LSO (Lu₂SiO₅) by r2SCAN meta-GGA -> D_calc 7.43 g/cc, E_hull (compound itself excluded from the hull) -10 meV/atom, cohesive energy per atom 7.06 eV per atom [experiment: density = 7.4 g/cm³ (298 K, Ce-activated)]
orthorhombic Bi2Se3 (space group Pnma) by strained cells' stresses (r2SCAN+rVV10) -> longitudinal modulus used as AMSET input 50 GPa
Ag₂CdSiTe₄ (space group I-4) by r2SCAN+rVV10 -> ΔHf -0.19 eV per atom
RbMn₂S₄ (space group P2/m) by r2SCAN meta-GGA -> net magnetic moment μ 0.04 μB/atom
YPdGa (space group Pnma) by r2SCAN meta-GGA -> vF 4.42 10⁵ m/s
Tb2PtGa4Si2 (space group I4/mmm) by r2SCAN meta-GGA -> D_calc 8.18 g/cc, E_hull (compound itself excluded from the hull) 98 meV/atom, density of states at the Fermi level 0.37 per eV per atom
Ru₅CuAl₆ (space group P-3m1), spin-orbit: if heavy by r2SCAN meta-GGA -> Allen-Dynes logarithmic average frequency ωln (r2SCAN, any SOC correction included) 22.1 meV, product λ⟨ω²⟩ of EPC constant and mean square phonon frequency 133 meV²
La₅B₂N₆ (space group C2/m) by r2SCAN+rVV10 -> bulk modulus B0 139 GPa
Zr₅Al₃C (space group P6₃/mcm) by r2SCAN, from the optical spectrum -> ωp,intra 3.45 eV
Ti₃SiC₂ MAX phase by isotropic Eliashberg theory in r2SCAN -> Tc from the isotropic Eliashberg equations using r2SCAN with any SOC correction applied 0.4 K
TaSb₃O₈ (space group P-1) by r2SCAN meta-GGA -> net magnetic moment μ 0.00 μB/atom
orthorhombic PbBi₂Nb₂O₉ by r2SCAN meta-GGA -> bulk modulus B0 66 GPa
Nb₂NiSi₂ (space group C2/m) by r2SCAN, harmonic -> lowest Γ-point optical phonon frequency (r2SCAN, negative if imaginary) 133 1/cm, r2SCAN wavenumber of the highest optical mode at Γ excluding the non-analytical term 491 1/cm, lowest cell-doubling phonon frequency (r2SCAN, negative if imaginary) 75 1/cm, most negative vibrational frequency with the r2SCAN meta-GGA (0 if all frequencies are real) 0 1/cm, upper limit of the r2SCAN phonon spectrum 497 1/cm, mean phonon wavenumber at the r²SCAN level 264 1/cm
TaWO5 (space group P-1) by r2SCAN+U -> net magnetic moment μ 0.00 μB/atom
RbCO₂N₅ (space group Cc) by r2SCAN meta-GGA -> optical dielectric constant 2.51
Bi₃InTa₄O₁₆ (space group P1) by r2SCAN meta-GGA -> aa component of the lattice thermal conductivity tensor at 300 K (BTE with r2SCAN force constants) 1.83 W m⁻¹ K⁻¹, b-axis lattice thermal conductivity at 300 K from the Boltzmann transport equation with r2SCAN 1.87 W m⁻¹ K⁻¹, κL along c at 300 K (r2SCAN-BTE) 1.57 W m⁻¹ K⁻¹, phonon mean free path at which the normalized cumulative κL reaches 0.5 (BTE with r2SCAN, T = 300 K) 12.5 nm, Tr(κL)/3 of the isotopically pure material at 300 K (BTE, r2SCAN functional) 1.75 W m⁻¹ K⁻¹, 4-phonon to total scattering rate ratio for heat-carrying modes (phonon BTE, r2SCAN, 300 K) 13.0 %
NiCr₂S₄ (space group C2/m) by r2SCAN meta-GGA -> net magnetic moment μ 0.00 μB/atom
Ti2NbHg (space group P4/mmm) by r2SCAN meta-GGA -> bulk modulus B0 110 GPa
Hf₂BN (space group Cmcm) by rev-vdW-DF2 -> ΔHf -1.33 eV per atom
Sr4LaTe5 (space group I4/mmm) by r2SCAN+rVV10, from the Fermi surface -> mean plasma frequency 2.04 eV
Ta₃O₂ (space group Aem2) by r2SCAN+rVV10 -> bandwidth of hyperbolic dispersion 0.00 eV, C* (CIE L*C*h) 5, L* value 76, CIELAB a* 0.00, color coordinate b* 5, solar absorptance of a flat surface 52 %
MgGeAs2 (space group I-42d), temperature: 900, carriers: electrons, doping: 19 by strained cells' stresses (r2SCAN+rVV10) -> longitudinal modulus used as AMSET input 100 GPa
SrW4O12 (space group Im-3m) by Boltzmann equation in r2SCAN+rVV10 (remark: without scattering by electrons; metallic, and in good metals electrons carry most of the heat; the lattice part leaves out scattering by electrons, so may be too high) -> κL anisotropy (max/min) at 300 K from the r²SCAN phonon BTE 1.00, 300 K lattice thermal conductivity (LTC) in the lowest-κ direction from r2SCAN Boltzmann transport calculations 19.25 W m⁻¹ K⁻¹, direction-averaged lattice contribution to the thermal conductivity at 300 K from Boltzmann transport theory at the r2SCAN level 19.25 W m⁻¹ K⁻¹, average lattice thermal conductivity at 300 K for a grain size of 20 nm (r2SCAN+rVV10) 9.03 W m⁻¹ K⁻¹
HoZnAsO (space group P4/nmm) by r2SCAN+rVV10 -> D_calc 7.98 g/cc, E_hull (compound itself excluded from the hull) -39 meV/atom